Calculated properties

Calculations on GaN(0001), with three F for every four top Ga atoms, after replacing 3.8 N per nm² by 3 F each (cell area 1.05 nm²) with RPBE//r2SCAN+rVV10 (remark: a rebuilt layer, which a real surface needn't reach; the polar slab has an unscreened field) yield a vacuum-level shift ΔE_vac from the unmodified surface, with the slab-interior potential as reference of -0.02 eV.

Calculations on α-quartz SiO2(10-10) with 7.6 vicinal silanols per nm², after adsorbing 0.8 HF per nm² (cell area 1.31 nm²) with rev-vdW-DF2//r2SCAN+rVV10 yield a vacuum-level shift ΔE_vac from the unmodified surface, with the slab-interior potential as reference of 0.00 eV.